DFT results

Formula & Case & Method & Remark & Result \\
\hline
bare TiN(100) & surface Ti atom (bonded to 5 N, and to Cl of the adsorbate; 0.1 Å below the adsorbate-free surface's top heavy atom; one of 3 alike) beside intact adsorbed SiMeCl3, coverage 0.86 per nm² & r²SCAN ΔSCF on r²SCAN+rVV10 geometries & its lab check passed, but had no case like this; its calibration, in a metal, may not carry over; at best metastable, as a reacted form is lower & Ti 2p3/2 BE (vs. E_F, one-point calibration to experiment) 454.78 eV \\
(001)-oriented anatase TiO₂ after surface hydroxylation (4.7 × 10¹⁴ terminal OH groups/cm²) & Ti atom (in C4H13N2OTi; bonded to O and 2 N, and to O of the surface) of the adsorbed product of the step O-Ti(NMe2)3* + OH → O-Ti(NMe2)2(OH)* + NMe2 (earlier: Ti(NMe2)4 binds at O-H and loses NMe2 as HNMe2), adsorbed at a surface density of 0.78 × 10¹⁴ per cm² & HSE06 ΔSCF on r²SCAN+rVV10 geometries & its lab check passed, but had no case like this; the real surface's full reconstruction is left out; its calibration, in a metal, may not carry over; the product may have lower forms; less sure for a transition metal in a compound & Ti 2p3/2 core-level binding energy (CLBE, from the surface's pre-adsorption vacuum level, aligned to one measured peak) 461.46 eV \\